Simulation summary

compound & space group & system & functional & result \\
\hline
monoclinic Ni5 Pt2 & C2/m, no. 12 & (100) facet, 4.0 Å film & PBEsol+DMFT & computed electronic band gap 0.0 eV \\
cubic Cr1 H6 Rb3 & Fm-3m, no. 225 & Sr dopant on a Rb site (12-fold site), 1 in 12 & DFT-PBEsol & highest spin moment of any atom 2.105 μ_B \\
SrMgPd5P2 & P4/mmm & neutral Mg-on-Sr antisite, 36-atom cell, from the pure elements & PET-OMat-S (machine-learned potential) & E$_{form}$ 1.3 eV \\
Sc2SbSe & Pnma & (100) surface, 13.5 Å film & DFT-HSE06 & computed electronic band gap 0.0 eV \\
Ge2Si5C5Sn2 & R3m & neutral Ge-on-Sn antisite (site 1 of 2), 42-atom cell, from the pure elements & SevenNet-l3i5 (machine-learned potential) & E$_{form}$ -1.1 eV \\
triclinic Bi2 Mn1 O8 Pd3 & P-1, no. 2 & - & r2SCAN+rVV10 & density of states N(E) averaged over approximately E$_F$ ± 0.4 eV 0.167 states/eV per atom; spin polarization near E$_F$ 13.69 %; highest spin moment of any atom 2.714 μ_B \\
cubic As1 Na1 Sr1 & F-43m, no. 216 & (110) facet, 7.6 Å film & rVV10 & conduction band minimum below the vacuum level 3.3 eV \\
monoclinic Al2 Ge2 O7 & P2$_1$/m, no. 11 & Si dopant on a Ge site (site 1 of 2), 1 in 8 & DFT-HSE06 & lattice parameter along the a axis 4.826 Å; cell length b 6.887 Å; lattice parameter c 7.571 Å; average distance from the dopant site to its 4 nearest neighbors 1.651 Å; volumetric strain based on volume per atom -0.918 % \\